Calculated properties

4H-SiC, Si vacancy, polytype 4H, h site of the Si sublattice, defect charge +2 by PBEsol (remark: from a small supercell, whose images affect the defect strongly; a lower structure may have been missed; this charge state may not be the stable one) => carbon–vacancy separation for the 4 closest carbon atoms 2.13 Å